orthorhombic In₃AlP₃As [Amm2], on the lattice of Ga3AlP3As / HSE / calculated smallest direct gap 2.057 eV